At the DFT-r2SCAN level, TmPS (Pnma, no. 62) shows an energy of formation of -1.79 eV per atom.